crystal  case  theory  remark  optical permittivity perpendicular to c  optical permittivity along c
wurtzite-structure Al0.67Sc0.33N with 16.7% of its cation sites occupied by Lu  fully relaxed, single Al24Sc16Lu8N48 SQS  DFT (LDA)  the same calculation in r2SCAN+rVV10 missed its lab check  5.86  6.23
wurtzite GaN with Sc on 8.33% of the cation sites  (0001) film at -1% biaxial strain, one quasi-random Ga44Sc4N48 cell  r²SCAN+rVV10  this method missed its lab check  5.42  5.65
Zn/Zr co-substituted wurtzite GaN with cation-site fractions of 16.7% Zn and 16.7% Zr  fully relaxed, single Ga32Zn8Zr8N48 SQS  DFT-PBEsol  the same calculation in r2SCAN+rVV10 missed its lab check  6.71  6.91
wurtzite-type Al0.75Sc0.25N containing Hf at 18.8% of cation sites and charge-balancing cation vacancies at 6.25% of cation sites  fully relaxed, single Al24Sc12Hf9N48 SQS  DFT-HSE06  the same calculation in r2SCAN+rVV10 missed its lab check  5.11  5.54
wurtzite Al0.67Sc0.33N with Be on 12.5% of the cation sites and compensating vacancies on 4.17% of the N sites  fully relaxed, single Al26Sc16Be6N46 SQS  r²SCAN+rVV10  this method missed its lab check  5.07  5.38
wurtzite-structure Al0.83Sc0.17N with 4.17% of its cation sites occupied by Gd  fully relaxed, single Al38Sc8Gd2N48 SQS  r²SCAN+rVV10  this method missed its lab check  4.77  4.93
wurtzite-structure AlN with 16.7% of its cation sites occupied by B  (0001) film, ε_xx = ε_yy = +1%, single SQS cell (Al40B8N48)  DFT (LDA)  the same calculation in r2SCAN+rVV10 missed its lab check  4.63  4.80
wurtzite-structure AlN with 4.17% of its cation sites occupied by B  (0001) film, ε_xx = ε_yy = -2%, single SQS cell (Al46B2N48)  DFT (LDA)  the same calculation in r2SCAN+rVV10 missed its lab check  4.44  4.71
Mg/Ta co-substituted wurtzite AlN with cation-site fractions of 25% Mg and 12.5% Ta  (0001) film, ε_xx = ε_yy = +3%, single SQS cell (Al30Mg12Ta6N48)  r²SCAN+rVV10  this method missed its lab check  4.82  5.21
Ca/Si co-substituted wurtzite AlN with cation-site fractions of 16.7% Ca and 16.7% Si  (0001) film, ε_xx = ε_yy = 0%, single SQS cell (Al32Ca8Si8N48)  DFT-r2SCAN  the same calculation in r2SCAN+rVV10 missed its lab check  4.47  4.58
Mg/Ti co-substituted wurtzite AlN with cation-site fractions of 12.5% Mg and 12.5% Ti  fully relaxed, single Al36Mg6Ti6N48 SQS  r²SCAN+rVV10  this method missed its lab check  4.76  5.11
wurtzite AlN with Y on 33.3% of the cation sites  (0001) film at -2% biaxial strain, one quasi-random Al32Y16N48 cell  DFT-r2SCAN  the same calculation in r2SCAN+rVV10 missed its lab check  5.16  5.23
wurtzite-type Al0.67Sc0.33N containing Hf at 6.25% of cation sites and charge-balancing cation vacancies at 2.08% of cation sites  fully relaxed, single Al28Sc16Hf3N48 SQS  r²SCAN+rVV10  this method missed its lab check  5.15  5.45
Be/Hf co-substituted wurtzite AlN with cation-site fractions of 12.5% Be and 12.5% Hf  fully relaxed, single Al36Be6Hf6N48 SQS  DFT-r2SCAN  the same calculation in r2SCAN+rVV10 missed its lab check  4.69  4.94
wurtzite ZnO with Li on 25% of the cation sites and B on 25% of the cation sites  stress-free, one quasi-random Zn24Li12B12O48 cell  DFT-r2SCAN  the same calculation in r2SCAN+rVV10 missed its lab check  3.33  3.36
wurtzite GaN with Ca on 16.7% of the cation sites and Ti on 16.7% of the cation sites  (0001) film at 0% biaxial strain, one quasi-random Ga32Ca8Ti8N48 cell  DFT-r2SCAN  the same calculation in r2SCAN+rVV10 missed its lab check  6.01  6.14
Zn/Si co-substituted wurtzite AlN with cation-site fractions of 16.7% Zn and 16.7% Si  (0001) film, ε_xx = ε_yy = +3%, single SQS cell (Al32Zn8Si8N48)  DFT-r2SCAN  the same calculation in r2SCAN+rVV10 missed its lab check  4.55  4.65
wurtzite AlN with Y on 8.33% of the cation sites  (0001) film at -3% biaxial strain, one quasi-random Al44Y4N48 cell  DFT (LDA)  the same calculation in r2SCAN+rVV10 missed its lab check  4.74  4.98
wurtzite-structure AlN with 83.3% of its cation sites occupied by Ga  fully relaxed, single Ga40Al8N48 SQS  DFT-HSE06  the same calculation in r2SCAN+rVV10 missed its lab check  4.91  5.05
wurtzite-structure ZnO with 25% of its cation sites occupied by Mg  fully relaxed, single Zn36Mg12O48 SQS  DFT (LDA)  the same calculation in r2SCAN+rVV10 missed its lab check  4.19  4.28
Sr/Hf co-substituted wurtzite AlN with cation-site fractions of 8.33% Sr and 8.33% Hf  fully relaxed, single Al40Sr4Hf4N48 SQS  DFT (LDA)  the same calculation in r2SCAN+rVV10 missed its lab check  5.07  5.30
wurtzite AlN with Ca on 8.33% of the cation sites and V on 4.17% of the cation sites  stress-free, one quasi-random Al42Ca4V2N48 cell  DFT-r2SCAN  the same calculation in r2SCAN+rVV10 missed its lab check  4.61  4.83
wurtzite-structure AlN with 8.33% of its cation sites occupied by In  (0001) film, ε_xx = ε_yy = -2%, single SQS cell (Al44In4N48)  DFT (LDA)  the same calculation in r2SCAN+rVV10 missed its lab check  4.60  4.88
wurtzite-structure Ga0.75Sc0.25N with 2.08% of its cation sites occupied by In  fully relaxed, single Ga35Sc12InN48 SQS  DFT-HSE06  the same calculation in r2SCAN+rVV10 missed its lab check  5.33  5.47
B/Y co-substituted wurtzite AlN with cation-site fractions of 12.5% B and 12.5% Y  fully relaxed, single Al36B6Y6N48 SQS  DFT-PBEsol  the same calculation in r2SCAN+rVV10 missed its lab check  5.18  5.30
wurtzite Al0.67Sc0.33N with B on 12.5% of the cation sites  stress-free, one quasi-random Al26Sc16B6N48 cell  DFT-HSE06  the same calculation in r2SCAN+rVV10 missed its lab check  4.90  5.02
wurtzite-structure AlN with 6.25% of its cation sites occupied by B  fully relaxed, single Al45B3N48 SQS  DFT-PBEsol  the same calculation in r2SCAN+rVV10 missed its lab check  4.60  4.83
wurtzite-structure GaN with 41.7% of its cation sites occupied by Sc  (0001) film, ε_xx = ε_yy = +1%, single SQS cell (Ga28Sc20N48)  DFT-r2SCAN  the same calculation in r2SCAN+rVV10 missed its lab check  5.85  6.03
wurtzite AlN with Ca on 8.33% of the cation sites and Hf on 8.33% of the cation sites  (0001) film at -3% biaxial strain, one quasi-random Al40Ca4Hf4N48 cell  DFT-PBEsol  the same calculation in r2SCAN+rVV10 missed its lab check  5.00  5.29
Zn/Ti co-substituted wurtzite AlN with cation-site fractions of 16.7% Zn and 16.7% Ti  (0001) film, ε_xx = ε_yy = +1%, single SQS cell (Al32Zn8Ti8N48)  DFT (LDA)  the same calculation in r2SCAN+rVV10 missed its lab check  5.75  6.15
wurtzite-type Al0.75Sc0.25N containing Zr at 6.25% of cation sites and charge-balancing cation vacancies at 2.08% of cation sites  (0001) film, ε_xx = ε_yy = +3%, single SQS cell (Al32Sc12Zr3N48)  r²SCAN+rVV10  this method missed its lab check  5.11  5.48
wurtzite Al0.67Sc0.33N with P on 8.33% of the anion sites  stress-free, one quasi-random Al32Sc16P4N44 cell  r²SCAN+rVV10  this method missed its lab check  5.44  5.89